Formula & Symmetry & Theory & Compression modulus [GPa] \\
\hline
AgCuInGaTe4 & I-4, no. 82 & r2SCAN meta-GGA & 48 \\
Zr7N8 & P-1, no. 2 & DFT (PBEsol) & 239 \\
FeCo4Al & P4/nmm & r2SCAN meta-GGA & 184 \\
SrReN3 & C2/c & r2SCAN meta-GGA & 62 \\
Pr5UN6 & C2/m, no. 12 & r²SCAN+rVV10 & 153 \\
Ca7FeNb8F48 & P-1 & r2SCAN meta-GGA & 6 \\
NiAs-type PtSb & - & r2SCAN meta-GGA & 137 \\
CsAgSe4 & P2_12_12_1, no. 19 & r²SCAN+rVV10 & 18 \\